Task: estimate the HSE06 result for an O vacancy with added 2 H near the interface of orthorhombic Hf0.5Zr0.5O2(100) on amorphous SiO2 (in o-Hf0.5Zr0.5O2, 0.7 Å away from interface 1) (remark: one site in one model; a metastable level; the passivant doesn't stay bonded at the defect; its depth differs with its charge; this method missed its lab check).
Answer: thermodynamic transition level (+4/+3) with respect to the valence band maximum of orthorhombic Hf0.5Zr0.5O2 3.73 eV and thermodynamic transition level (+3/+2) with respect to the valence band maximum of orthorhombic Hf0.5Zr0.5O2 1.57 eV

Q: What does TASK give for H interstitial defect in the vicinity of the orthorhombic Hf0.5Zr0.5O2(100)/a-Al2O3 interface (2.5 Å from interface 2 in a-Al2O3, bonded to 1 O for q = +1 and to 2 Al for q = -1) (remark: one site in one model; a metastable level in HSE06; the same calculation in HSE06 missed its lab check)?
A: The thermodynamic transition level (0/-1) with respect to the valence band maximum of orthorhombic Hf0.5Zr0.5O2 is 0.77 eV.